Computed values

Q: What does rVV10 give for C4H21NO6 [P21/m] (external pressure of 1 GPa)?
A: The CBM effective mass is 0.87 m0.

Task: estimate the HISS+SOC result for Pb4Sb6S13 [P1] (external pressure of 1.5 GPa).
Answer: CBM effective mass 0.31 m0

Q: What does r²SCAN give for tetragonal SrHfO3 (-0.75% uniaxial deformation along [110])?
A: The CBM effective mass is 0.62 m0.

Task: estimate the rVV10 result for CS2 [Pbcn] (remark: doubtful).
Answer: CBM effective mass 1.24 m0

Task: estimate the HSE06 result for LiAuH2 [R-3m].
Answer: CBM effective mass 0.12 m0

Task: estimate the PBEsol result for Cu4Hg2SiGeS8 [Amm2] (remark: doubtful: the gap is so narrow that the bands may be inverted).
Answer: CBM effective mass 0.07 m0

Task: estimate the EV93 result for SrB2PbO6 [R-3].
Answer: CBM effective mass 0.93 m0

Q: What does LDA give for hemusite (Cu6SnMoS8) ([110]–[001] shear strain: +3.6%) (remark: doubtful: the differences between the cells may be largely numerical noise or rounding)?
A: The CBM effective mass is 0.19 m0.

Q: What does r²SCAN+rVV10 give for Cd3Mg2Se4Te [R3m]?
A: The CBM effective mass is 0.15 m0.

Q: What does r²SCAN give for HfSi2O6 [C222] (external pressure of 5 GPa)?
A: The CBM effective mass is 0.56 m0.

Task: estimate the r²SCAN+D4 result for Zn3P2O8 [P-1].
Answer: CBM effective mass 0.43 m0

Q: What does LAK give for α-AgGaO2?
A: The CBM effective mass is 0.34 m0.

Task: estimate the r²SCAN result for Pb2Cd2S3Te [P4mm] (remark: doubtful: the gap is so narrow that the bands may be inverted).
Answer: CBM effective mass 0.60 m0

Q: What does TASK give for Y2SnTe4 [Cm] (external pressure of 0.5 GPa) (remark: doubtful)?
A: The CBM effective mass is 0.43 m0.

Q: What does MS2 give for a sheet of Ga4TeSeS2 (-1.5% uniaxial strain along a shortest lattice vector)?
A: The CBM effective mass is 0.35 m0.

Task: estimate the PBEsol result for K2Li2TiSe4 [C222] (remark: doubtful).
Answer: CBM effective mass 1.43 m0

Q: What does r²SCAN+D3(BJ)-ATM give for K2TaNbO6 [Cm] (+2% uniaxial deformation along [001]) (remark: doubtful)?
A: The CBM effective mass is 0.62 m0.

Q: What does PBEsol give for MgPbZn2Se4 [I-42m]?
A: The CBM effective mass is 0.33 m0.

Q: What does PBEsol give for La4Ti3O12 [R-3] (-2% biaxial strain parallel to (11-20))?
A: The CBM effective mass is 1.29 m0.

Task: estimate the PBEsol result for MgAu2SiS2Se2 [C2].
Answer: CBM effective mass 0.48 m0

Task: estimate the HSE06+D3 result for α-CF4 (external pressure of 4 GPa).
Answer: CBM effective mass 0.63 m0

Task: estimate the rev-vdW-DF2 result for H4CuO2Cl2 [Pmna] (external pressure of 5 GPa).
Answer: CBM effective mass 1.51 m0

Q: What does PBEsol give for CaTl2Se2O8 [R-3m] (on the lattice of SrTl2Se2O8)?
A: The CBM effective mass is 0.65 m0.

Q: What does LDA give for TlInB2O6 [R-3]?
A: The CBM effective mass is 0.46 m0.

Task: estimate the PBEsol+D3(BJ) result for ordered GaTe0.625Se0.375 [Pm] (Pm ordered phase, 36% dissimilar pairs).
Answer: CBM effective mass 0.14 m0

Q: What does rev-vdW-DF2 give for C3ClN [P21/m]?
A: The CBM effective mass is 1.15 m0.

Task: estimate the PBEsol result for NaAg3HfS4 [Imm2].
Answer: CBM effective mass 0.35 m0

Task: estimate the LDA result for fcc Ar [Fm-3m] (external pressure of 4 GPa).
Answer: CBM effective mass 0.44 m0
In experiments on Ar (solid, Fm-3m) at ambient pressure, the electron mass is 0.5 m_e (from Wannier series of Xe impurity, impurity exciton spectra).

Q: What does r²SCAN give for Al2MoO6 [P-31m]?
A: The CBM effective mass is 1.95 m0.

Task: estimate the rVV10 result for C6BrCl2N3O6 [C2] (at 1.5 GPa) (remark: doubtful).
Answer: CBM effective mass 5.62 m0

Q: What does HSE06 give for SrPdO3 [P63/mmc]?
A: The CBM effective mass is 0.91 m0.

Task: estimate the TASK result for Hf2ZrGeO8 [C2/m].
Answer: CBM effective mass 0.68 m0